Compound	Symmetry	System	Functional	Remark	Result
beta-silicon nitride	P6₃/m, No. 176	nearest-neighbor Hᵢ–B_Si pair, net spin 1 μB at charge -1 and 0 μB at charge -2, in a metastable form at charge -2	DD-r2SCAN + one-dimensional multiphonon theory with HSE06 coupling	one charge is never the lowest (negative U); it has rearranged away from the named sites; the pair isn't bound at some charges; one vibration describes it poorly; depends on where the coupling is taken; such values missed their lab check badly, and real capture can be far faster	direct multiphonon electron capture cross-section at 300 K, charge state -1 9.5e-23 cm²
rutile TiO2	P42/mnm	Ag on Ti's site, net spin 0 μB at charge +1 and 1 μB at charge 0	r2SCAN + one-dimensional multiphonon theory with HSE06 coupling	the same atoms are lower as another defect; depends on the cell's size; the host also self-traps holes; other routes probably dominate; such values missed their lab check badly, and real capture can be far faster	hole trapping cross-section at 300 K, direct multiphonon mechanism, trap charge 0 before capture 2.7e-19 cm²
monoclinic HfO2	P21/c	interstitial Mo, net spin 0 μB at charge 0 and 1 μB at charge -1, in a metastable form at charge 0	HISS + one-dimensional multiphonon theory with HSE06 coupling	a lower electronic state was found; the carrier changes its orbital on the way; from an extrapolated curve; such values missed their lab check badly, and real capture can be far faster	direct multiphonon electron capture cross-section at 300 K, charge state 0 2.1e-15 cm²
GaN (gallium(III) nitride)	-	Mn_Ga defect, net spin 4 μB at charge 0 and 5 μB at charge -1	DD-r2SCAN + one-dimensional multiphonon theory with HSE06 coupling	such values missed their lab check badly, and real capture can be far faster	direct multiphonon electron capture cross-section at 300 K, charge state 0 2.8e-21 cm²
4H-silicon carbide	-	nearest-neighbor v_Si–O_C pair, on the hexagonal site of C and the quasi-cubic site of Si, net spin 2 μB at charge 0 and 1 μB at charge -1	HSE06 + one-dimensional multiphonon theory	other routes probably dominate; such values missed their lab check badly, and real capture can be far faster	hole trapping cross-section at 300 K, direct multiphonon mechanism, trap charge -1 before capture 1.2e-23 cm²; hole trapping cross-section at 150 K, direct multiphonon mechanism, trap charge -1 before capture 1.3e-23 cm²; hole trapping cross-section at 450 K, direct multiphonon mechanism, trap charge -1 before capture 2.4e-23 cm²; direct multiphonon hole capture coefficient at 300 K for the defect in charge state -1 1.1e-16 cm³/s; activation energy of the hole capture cross section near 300 K for charge state -1 0.02 eV
baddeleyite (zirconium dioxide)	-	Re_Zr defect, net spin 3 μB at charge 0 and 2 μB at charge -1	DD-r2SCAN + one-dimensional multiphonon theory with HSE06 coupling	from an extrapolated curve; near or past the s-wave limit, so it only shows fast capture; such values missed their lab check badly, and real capture can be far faster	direct multiphonon electron capture cross-section at 300 K, charge state 0 2.7e-14 cm²
β-gallium(III) oxide	-	C_O defect, on the O site with 3 Ga neighbours at a mean 1.91 Å, net spin 1 μB at charge +3 and 0 μB at charge +2, in a metastable form at charge +3	HISS + one-dimensional multiphonon theory with HSE06 coupling	it has rearranged away from the named sites; one charge is never the lowest (negative U); other routes probably dominate; such values missed their lab check badly, and real capture can be far faster	direct multiphonon electron capture cross-section at 300 K, charge state +3 5.3e-18 cm²
InGaZnO₄ (IGZO)	P2/m, No. 10	v_In defect, with its cations ordered, on the In site with 6 O neighbours at a mean 2.19 Å, net spin 2 μB at charge -1 and 1 μB at charge -2	HISS + one-dimensional multiphonon theory with HSE06 coupling	one charge is never the lowest (negative U); such values missed their lab check badly, and real capture can be far faster	direct multiphonon electron capture cross-section at 300 K, charge state -1 5.6e-19 cm²
GaAs (gallium(III) arsenide)	-	v_Ga defect, net spin 1 μB at charge -2 and 0 μB at charge -3	HSE06 + one-dimensional multiphonon theory	such values missed their lab check badly, and real capture can be far faster	direct multiphonon electron capture cross-section at 300 K, charge state -2 2e-19 cm²; direct multiphonon electron capture cross-section at 150 K, charge state -2 6.8e-21 cm²; direct multiphonon electron capture cross-section at 450 K, charge state -2 7.4e-19 cm²; direct multiphonon electron capture coefficient at 300 K for the defect in charge state -2 9.6e-12 cm³/s; E_σ for electron capture near 300 K, initial charge state q = -2 0.10 eV
diamond cubic Si	Fd-3m	B on Si's site next to In on Si's site, net spin 1 μB at charge -1 and 0 μB at charge -2	HSE06 + one-dimensional multiphonon theory	the pair isn't bound at some charges; from an extrapolated curve; other routes probably dominate; such values missed their lab check badly, and real capture can be far faster	hole trapping cross-section at 300 K, direct multiphonon mechanism, trap charge -2 before capture 3.1e-18 cm²; hole trapping cross-section at 150 K, direct multiphonon mechanism, trap charge -2 before capture 3.5e-19 cm²; hole trapping cross-section at 450 K, direct multiphonon mechanism, trap charge -2 before capture 1.9e-17 cm²; direct multiphonon hole capture coefficient at 300 K for the defect in charge state -2 4.8e-11 cm³/s; activation energy of the hole capture cross section near 300 K for charge state -2 0.11 eV
alpha-quartz SiO2	P3221	Mg on Si's site next to interstitial H, net spin 0 μB at charge +1 and 1 μB at charge 0, in a metastable form at charge +1	r2SCAN + one-dimensional multiphonon theory with HSE06 coupling	it has rearranged away from the named sites; one vibration describes it poorly; from an extrapolated curve; other routes probably dominate; such values missed their lab check badly, and real capture can be far faster	direct multiphonon electron capture cross-section at 300 K, charge state +1 3.7e-16 cm²
alpha-aluminum oxide	-	Se_O defect, net spin 1 μB at charge +3 and 0 μB at charge +2, in a metastable form at charge +3 and +2	HISS + one-dimensional multiphonon theory with HSE06 coupling	one charge is never the lowest (negative U); one vibration describes it poorly; the repulsion is overstated; depends on where the coupling is taken; such values missed their lab check badly, and real capture can be far faster	hole trapping cross-section at 300 K, direct multiphonon mechanism, trap charge +2 before capture 7.1e-22 cm²
sinoite (disilicon dinitride oxide)	-	v_N defect, net spin 1 μB at charge 0 and 0 μB at charge -1	DD-r2SCAN + one-dimensional multiphonon theory with HSE06 coupling	the same atoms are lower as another defect; such values missed their lab check badly, and real capture can be far faster	direct multiphonon electron capture cross-section at 300 K, charge state 0 1.3e-21 cm²
zinc-blende GaP	F-43m	Tc on Ga's site, net spin 1 μB at charge +1 and 0 μB at charge 0	DD-r2SCAN + one-dimensional multiphonon theory with HSE06 coupling	other routes probably dominate; such values missed their lab check badly, and real capture can be far faster	hole trapping cross-section at 300 K, direct multiphonon mechanism, trap charge 0 before capture 5.8e-19 cm²
hafnon (hafnium orthosilicate)	-	P_Si defect, net spin 1 μB at charge 0 and 0 μB at charge -1	r2SCAN + one-dimensional multiphonon theory with HSE06 coupling	one charge is never the lowest (negative U); it has rearranged away from the named sites; one vibration describes it poorly; other routes probably dominate; depends on where the coupling is taken; such values missed their lab check badly, and real capture can be far faster	hole trapping cross-section at 300 K, direct multiphonon mechanism, trap charge -1 before capture 8.6e-17 cm²
Ge (germanium)	-	nearest-neighbor v_Ge–Sb_Ge pair, net spin 2 μB at charge -1 and 1 μB at charge -2	HISS + one-dimensional multiphonon theory with HSE06 coupling	the spin is unsure; from an extrapolated curve; such values missed their lab check badly, and real capture can be far faster	direct multiphonon electron capture cross-section at 300 K, charge state -1 1.9e-19 cm²